Simulation summary

Crystal  Symmetry  Method  Remark  Result
monoclinic Ag2 Ge1 S2 Se2 Sr1  C2, no. 5  DFT-r2SCAN  -  electronic dielectric constant 6.63; ε0 − ε∞ 7.43; index of refraction (n) 2.57; birefringence Δn 0.276; reflectance R (hν < Eg) 0.194; electronic dipole polarizability 30.1 Å³ per formula unit
AgBO2  I-42d  DFT-HSE06  -  electronic dielectric constant 4.04; index of refraction (n) 2.01; birefringence Δn 0.005; reflectance R (hν < Eg) 0.113; electronic dipole polarizability 4.43 Å³ per formula unit
tetragonal BiIn2Se4 (bismuth indium selenide)  P4/nnc, no. 126  DFT-HSE06  -  electronic dielectric constant 7.66; index of refraction (n) 2.77; birefringence Δn 0.042; reflectance R (hν < Eg) 0.220; electronic dipole polarizability 34.4 Å³ per formula unit
CsFePO4·6H2O  Imm2  DFT-HSE06  -  electronic dielectric constant 2.27; index of refraction (n) 1.51; birefringence Δn 0.003; reflectance R (hν < Eg) 0.041; electronic dipole polarizability 18.0 Å³ per formula unit
ilmenite ZnSnO3  -  DFT-HSE06  -  electronic dielectric constant 4.00; index of refraction (n) 2.00; birefringence Δn 0.073; reflectance R (hν < Eg) 0.111; electronic dipole polarizability 6.80 Å³ per formula unit
monoclinic B2 K2 S7  C2/c, no. 15  DFT-r2SCAN  -  electronic dielectric constant 3.88; ε0 − ε∞ 2.16; index of refraction (n) 1.97; birefringence Δn 0.446; reflectance R (hν < Eg) 0.107; electronic dipole polarizability 29.6 Å³ per formula unit
hexagonal SrRuO3 (strontium ruthenium oxide)  P6_3mc, no. 186  PBEsol+U  has imaginary modes  electronic dielectric constant 7.62; index of refraction (n) 2.76; birefringence Δn 1.613; reflectance R (hν < Eg) 0.219; electronic dipole polarizability 11.2 Å³ per formula unit; maximum polar-mode LO frequency ωLO 695 1/cm
Pd2HfF8  C2/m  DFT-HSE06  -  electronic dielectric constant 2.77; index of refraction (n) 1.66; birefringence Δn 0.148; reflectance R (hν < Eg) 0.062; electronic dipole polarizability 13.6 Å³ per formula unit